Simulation summary

Within PBEsol on rescaled r2SCAN geometries, one argon atom captured by a single vacancy in Ir (Fm-3m) (1 bar Ar, equilibrium vacancies, compound phases excluded) (remark: not checked against measurements) is found to have a log10 of the solubility in Ar atoms per host atom (100 °C) of -118.0, a log10 of the solubility in Ar atoms per host atom (400 °C) of -68.3 and a log10 of the solubility in Ar atoms per host atom (800 °C) of -45.3.